DFT results

1. monoclinic HfO2, Tc substitutional on Hf, charge +1, spin 1, about C1 symmetry: PBEsol on HSE06 geometries total hafnium spin population 0.04 electrons, total oxygen spin population 0.50 electrons, total technetium spin population 1.45 electrons